Computed values

With PBEsol, we obtain for CaPdPb (P-62m) (r2SCAN structure) a mean Fermi velocity of 5.43 ×10⁵ m/s.
Calculations on Pt2Ga (Pmma, #51) (r2SCAN structure, axes b < c < a) with HSE06 yield a mean Fermi velocity of 4.72 ×10⁵ m/s.